compound, case, theory, ionization potential [eV]
β-ZnMoO4, "(001) slab, 9.7 Å slab", r2SCAN+rVV10, 8.05